DFT results

Task: estimate the PBEsol result for BiCuSr in I41md.
Answer: calculated E_gap 0.00 eV

Task: estimate the WC result for Cu4Si in Cmmm.
Answer: calculated E_gap 0.00 eV

Q: What does r2SCAN+SOC give for HfNb2Se5Te in Cm?
A: The calculated E_gap is 0.00 eV.

Q: What does PBEsol give for ordered Ga0.8Al0.2As in R3m?
A: The calculated E_gap is 0.59 eV.
Experimentally, Ga0.8Al0.2As (alloy, F-43m) has a band gap of 1.7 eV (film, host layers of quantum well solar cell).

Q: What does PBE0 give for Cd2SiGePAs3 in P1 (on the lattice of Zn2SiGePAs3)?
A: The calculated E_gap is 2.49 eV.

Task: estimate the HSE06 result for BiCs2Li2Rb2Sb in Pm.
Answer: calculated E_gap 1.22 eV

Q: What does HSE06 give for CuHfPdSi2 in I-4m2?
A: The calculated E_gap is 0.00 eV.

Q: What does r2SCAN+rVV10 give for S3V2 in R-3c (at 4 GPa)?
A: The calculated E_gap is 0.00 eV.